Crystal & Symmetry & System & Theory & Remark & Formation energy [eV/atom] & experiment \\
\hline
ScSnGeSbSe$_{5}$ & #156 & - & DFT (LDA) & doubtful: it includes the strain energy of another functional's geometry & -0.62 & - \\
ZrTaW2Si8 & C222 & - & DFT-PBEsol & - & -0.45 & - \\
rhombohedral Fe$_{2}$S$_{3}$O$_{12}$ & - & - & DFT-PBE & doubtful: it includes the strain energy of another functional's geometry & -1.24 & formation enthalpy -2583 kJ/mol, or -1.5748 eV/atom (298.15 K) \\
K$_{2}$PdBr$_{4}$ & #123 & - & DFT-r2SCAN & - & -1.45 & formation enthalpy -938.1 kJ/mol (298 K) \\
ZnHgSSe & #156 & - & DFT-PBE & - & -0.46 & - \\
TiPtSi & #62 & - & r²SCAN+SOC & doubtful: it includes the strain energy of another functional's geometry & -1.06 & - \\
Sn$_{8}$Sb$_{4}$BrCl$_{3}$ & #166 & - & DFT (LDA) & - & -0.43 & - \\
TaNb$_{2}$AlCN$_{3}$ & #25 & - & DFT-PBEsol & doubtful: it includes the strain energy of another functional's geometry & -0.96 & - \\
LaPd2Sb2 & P4/nmm & - & DFT-r2SCAN & - & -0.97 & - \\
Pd$_{5}$Pt$_{3}$ & #139 & - & PET-OMat-S (machine-learned potential) & - & -0.04 & - \\
Ag$_{2}$AlGaAs$_{2}$I$_{2}$ & #5 & - & DFT-PBEsol & - & -0.18 & - \\
MgZnSiO$_{4}$ & #74 & - & SevenNet-l3i5 (machine-learned potential) & - & -2.33 & - \\
Al$_{2}$GaAs$_{3}$ & #44 & - & SCAN & doubtful: it includes the strain energy of another functional's geometry & -0.53 & - \\
BiSbSeTe2 & R3m & sheet, 1 layer & PET-OMat-S+D3(BJ) (machine-learned potential) & - & -0.15 & - \\
PdPtNi$_{2}$Ge$_{2}$Si$_{2}$ & #6 & - & PET-OMat-S (machine-learned potential) & - & -0.41 & - \\
TaSnSe$_{4}$ & #10 & 2D slab, 1 ML & PBE+D3(BJ) & - & -0.43 & - \\